DFT results

According to PBEsol, tetragonal CoNiTe$_{2}$O$_{2}$ in P4mm, #99 (-2.4% biaxial strain in the (001) plane) (remark: doubtful) has a strain energy of 13.20 meV per atom.
According to r2SCAN, monoclinic Ba$_{2}$ReH$_{7}$ in Cm, #8 (-0.8% biaxial strain in the (001) plane) has a strain energy of 0.462 meV per atom and a half-trace of the in-plane stress tensor (compression negative) of -0.634 GPa.
According to LDA, beta-GaS (+3% uniaxial strain along [11-20]) has a strain energy of 5.768 meV per atom and a uniaxial normal stress (compression negative) of 2.971 GPa.
According to BEEF-vdW, 4H-ZnS (-1% uniaxial strain along [0001]) has a strain energy of 0.813 meV per atom and a uniaxial normal stress (compression negative) of -1.146 GPa.